Simulation summary

With HSE06, we obtain for Ca2MgZnN in P4/mmm, #123 a bulk modulus of 55 GPa.
With PBEsol, we obtain for HfTiRh6 in P4/mmm, #123 (biaxially strained by -1.2% in the (001) plane) an average DOS within approximately ±0.2 eV of the Fermi level of 0.916 states/eV per atom, a strain energy of 5.074 meV per atom and an average in-plane normal stress (+ tensile, − compressive) of -4.640 GPa.
Calculations on NbRuCoPt in Pmmm, #47 (biaxially strained by +1.5% in the (001) plane) with SCAN yield a computed E_g of 0.0 eV.
Calculations on SrPdBr6 in R-3, #148 (uniaxial strain ∥ [1-100]: +2%, transverse dimensions constant) with LDA yield a strain energy of 1.843 meV per atom and a uniaxial stress σ (positive in tension) of 1.020 GPa.